Simulation summary

## O2Sc [C2/m]
HSE06 results
unit-cell parameter a: 6.552 Å
lattice constant b: 3.364 Å
cell length c: 5.742 Å
density: 4.060 g cm⁻³
mean nearest-neighbour distance: 1.882 Å
β (conventional cell): 95.73 degrees

## As4Co2Pd2Ti3 [Pm]
HSE06 results
near-Fermi-level density of states (DOS, window half-width ≈ 0.4 eV): 0.378 states/eV per atom

## AsGa4InSb4 [Cm]
PET-MAD-S 1.6 (machine-learned potential) results
Hill shear modulus: 29.14 GPa
VRH-averaged elastic modulus E: 72.90 GPa
Voigt-Reuss-Hill Poisson ratio ν_VRH: 0.251
hardness (Vickers, empirical estimate): 4.400 GPa
polycrystalline P-wave velocity: 3.982 km/s
transverse elastic wave velocity in the polycrystal: 2.296 km/s

## As3Ga7InSb5 [Pm], substitutional P on the Sb site (PSb) (site 5 of 5), substitution level 1/10
PBE0 results
remark: doubtful
calculated max. energy gap near E_F: 0.802 eV
calculated energy separation between the highest filled and lowest empty states: 0.802 eV

## Cu4HfZn4 [I4/mmm], substitutional Ga on the Zn site (GaZn), substitution level 1/12
PBEsol results
energy of substitution: -0.19 eV

## Sc4FeCo3 [I4/mmm], (100) surface, 6.5 Å film
HISS results
near-Fermi-level density of states (DOS, window half-width ≈ 0.2 eV): 0.352 states/eV per atom
maximum site-projected spin moment: 2.759 μ_B

## Hf2O8TiZr [C2/m], neutral O-site vacancy (VO) (next to 1 Hf, 1 Ti and 1 Zr), 36-atom host supercell, chemical potentials taken from the elemental phases
MACE-MPA-0+D3(BJ) (machine-learned potential) results
E_form: 5.27 eV

## (110) SeTeZn2 surface [I-42d], 6.2 Å thick
r2SCAN results
surface energy per unit area: 0.38 J m-2

## (110) AlMnRh2 surface [Fm-3m], 4.2 Å thick
r2SCAN results
magnetization M: 1.16 μB per atom

## YInSe3 [R3m]
PET-MAD-S 1.6+D3(BJ) (machine-learned potential) results
average volume per atom: 28.7 A^3/atom

## In6LaY [P-6m2], neutral antisite Y on the In sublattice (YIn) (site 2 of 2), 24-atom supercell
LAK results
near-Fermi-level density of states (DOS, window half-width ≈ 0.4 eV): 0.405 states/eV per atom

## Ga3InMg4Sr2 [P-4m2], neutral antisite Mg on the Ga sublattice (MgGa) (5-fold site), 30-atom supercell
r2SCAN results
average outward movement of the atoms coordinating the defect site: 0.186 Å
max. displacement of host atoms: 0.337 Å

## (110) GaInLa2 surface [P4/mmm], 5.4 Å thick
r2SCAN+rVV10+SOC results
remark: doubtful
near-Fermi-level density of states (DOS, window half-width ≈ 0.2 eV): 0.678 states/eV per atom

## SnSeTe [C2/m], (100) surface, 17.5 Å film
PBEsol results
near-Fermi-level density of states (DOS, window half-width ≈ 0.2 eV): 0.391 states/eV per atom

## CeSnS4 [P4/mmm]
r2SCAN results
average volume per atom: 23.0 A^3/atom

## NiPdZn5 [P4/mmm], substitutional Al on the Ni site (AlNi), substitution level 1/4
HSE06 results
energy of substitution: 0.71 eV